First-principles data

Calculations on Bi2YLaO4Se2 (Amm2, #38) with WC (remark: doubtful: it includes the strain energy of another functional's geometry) yield a formation energy referenced to the I4mm phases of LaBiO2Se and YBiO2Se of 2.272 meV atom⁻¹.